Calculated properties

We ran MACE-MPA-0 (machine-learned potential) on a neutral Y interstitial in Cu1 Ga1 Mg3 Pd1 Y3 in #143 (27-atom supercell, referenced to the pure elements) and found that its defect formation energy is 3.26 eV.
We ran SevenNet-0 (machine-learned potential) on Bi1 O2 Sm2 in #139 and found that its cell volume per atom is 22.0 Å³ per atom.